Calculated properties

At the r2SCAN+rVV10 level, a single Ni adatom on Si(100)-(2×1), with one H on each dimer atom (remark: the adatom is metastable, as it's lower once it enters or rearranges the surface; it lies within the top layers, so is no ordinary adatom) shows a d(ad–Si), shortest, most stable site of 2.18 angstrom, a Δz from the clean surface's topmost atom, at the most stable binding site of -1.80 angstrom, a Bader charge in the most favourable adsorption site of -0.64 e and a Hirshfeld spin moment (absolute value) of the adsorbed atom at its global-minimum adsorption site of 0.00 μB.